DFT results

With optPBE-vdW, we obtain for Ag2AlF5 (silver aluminum fluoride) (Immm) an enthalpy of formation of -2.46 eV atom⁻¹.
With PET-MAD-S 1.6 (machine-learned potential), we obtain for Nb3Mo5 intermetallic (Cmmm) an enthalpy of formation of -0.08 eV atom⁻¹.
Calculations on MgHf3As4 (Pm-3m) with HSE06 yield a bulk modulus B of 118 GPa.
With PBEsol, we obtain for PtNiCu6 (P4/mmm) a bulk modulus B of 191 GPa.